{"formula": "CoGa2", "sg": "Fddd", "case": "Fe substituting for Co, 1 in 12", "xc": "DFT (r2SCAN)", "density of states within about 0.4 eV of the Fermi level [states/eV per atom]": 0.496, "spin polarisation near the Fermi level [%]": -12.99, "net spin moment of the cell [μB]": 4.341, "largest spin moment on one atom [μB]": 2.257}
{"formula": "Mn7CdO12", "sg": "Im-3", "case": "neutral O vacancy, 40-atom cell", "xc": "DFT-PBEsol", "density of states within about 0.4 eV of the Fermi level [states/eV per atom]": 0.382, "spin polarisation near the Fermi level [%]": -3.39, "net spin moment of the cell [μB]": 53.47, "largest spin moment on one atom [μB]": 3.613}